Computed values

An Ag atom occupying a Ru lattice site (site 2 of 2) in Pt5Ru3 in P4/mmm, #123 (Ag doping level: 8.33%) was studied in r2SCAN, where its electronic DOS in a window of about ±0.4 eV centered on the Fermi energy equals 1.260 states/eV per atom.